First-principles data

| crystal | system | theory | remark | ε(+3/+2) − E_VBM, a-InGaZnO4 [eV] |
|---|---|---|---|---|
| an O vacancy with 2 N in place of 2 O beside it near the interface of amorphous SiO2 on amorphous InGaZnO4 (model 2) | 6.6 Å into the amorphous InGaZnO4 from interface 1 | TASK | one site in one model; a metastable level in HSE06; the glass itself may hold the carrier; involves a charge at which two N have bonded as N2 or its anion; the defect moves or rebonds away from this site; includes a wider rearrangement of the stack; an unsure charge correction; the same calculation in HSE06 missed its lab check | 0.72 |